DFT results

SbB₃N₄ (Cm); r²SCAN+rVV10; frequency of the lowest Γ-point optical mode (negative values denote imaginary frequencies) 101.3 cm⁻¹
AlMo₅ (Cmmm), +1.5% equibiaxial strain in (010); r2SCAN; distance from Mo to its farthest first-shell neighbor 3.243 Å; strain perpendicular to the (010) plane -1.372 %
In₆Al₃GaP₁₀ (Pm); PBEsol; volume 23.3 Å^3/atom
C12H10Cl2CdN2O4 (P-1); HSE06+D3(BJ); calculated E_gap 3.87 eV
Hg₃PbS₂Se₂ (Cmm2); MS2; directionally averaged hole effective mass (harmonic mean) 1.140 m₀; median optical transition energy E_med 3.434 eV
SrNiO3 (P63mc), -2.25% biaxial strain in the (11-20) plane, other dimensions held; SCAN0; calculated E_gap 4.08 eV
NaTiSe₄ (P2₁/c), +1% equibiaxial strain in (010); PET-MAD-S 1.6 (machine-learned potential); strain energy per atom 0.808 meV/atom; mean in-plane stress σ∥ (positive = tensile) 0.537 GPa
K₃In₂Br₅ (I4/mmm), -3.6% equibiaxial strain in (100); r2SCAN; me* 0.35 m₀